Calculated properties

Formula; Space group; Case; Method; Remark; Result; measured
Heusler LuCu2In; Fm-3m; (110) surface, 4.6 Å film; PET-OMat-S (machine-learned potential); -; E_surf 1.12 J/m^2; -
SnMoS4; P-6m2; Cu substituting for Sn, 1 in 4; PBE+D3(BJ); -; ΔE_sub 0.99 eV; -
NiGe; -; thin (001)-oriented layer, ~9 Å thick, outermost Ge replaced by Al; DFT-PBEsol; -; work function φ 4.09 eV; -
CdMg₃O₄; P4̄3m; -; RPBE; -; bulk modulus 97 GPa; -
monoclinic Ga₂O₃(100); -; 6.1 Å slab; DFT-PBE; -; ionization potential 7.05 eV; -
CrAs; Pnma; (010) surface, 7.2 Å film; DFT-PBE; -; "electronic density of states near the Fermi level (within about 0.4 eV) 0.662 states/eV per atom; spin polarization near the Fermi level 42.69 %; highest spin moment of any atom 2.781 Bohr magnetons"; -
trigonal Te(0001); P3₁21; 7.9 Å slab; DFT-PBE; -; slab thickness between the outermost nuclei 5.191 Å; -
In; P63/mmc; (0001) surface, 19.4 Å film; r2SCAN+rVV10; -; E_surf 0.50 J/m^2; In (I4/mmm): mean surface energy = 0.63 J/m² (generally measured just below melting point)
Fe₂BaPAs; I4mm; -; revPBE; -; electronic density of states near the Fermi level (within about 0.2 eV) 0.591 states/eV per atom; -
Zr₂CaBaO₆; I4̄2m; -; SevenNet-l3i5+D3(BJ) (machine-learned potential); -; alloy formation enthalpy from the I4/mcm parent compounds BaZrO₃ and CaZrO₃ 7.551 meV atom⁻¹; -
α-CsCl; -; neutral Cl self-interstitial, 32-atom supercell; DFT (r2SCAN); -; "total magnetic moment per cell 1 Bohr magnetons; highest spin moment of any atom 0.251 Bohr magnetons"; -
Ta₂YLaO₈; C2; neutral Y on the Ta site (site 2 of 2), 24-atom supercell; LAK; -; "total magnetic moment per cell 2 Bohr magnetons; highest spin moment of any atom 0.482 Bohr magnetons"; -
Y2ScAlO6; -; (11-20) film, about 8 Å thick; WC; -; E_vac − E_CBM 2.34 eV; -
B20 NiSi(001); -; 4.5 Å slab; vdW-DF-C09; doubtful: it includes the strain energy of another functional's geometry; E_surf 1.51 J/m^2; -
Ga₃InSe₄; Cm; -; SevenNet-0+D3(BJ) (machine-learned potential); -; heat of formation -0.55 eV atom⁻¹; -
NbTaS₄; -; two-dimensional (2D) nanosheet; PET-OMat-S (machine-learned potential); -; highest zone-center phonon frequency of the computed cell 381.1 cm^-1; -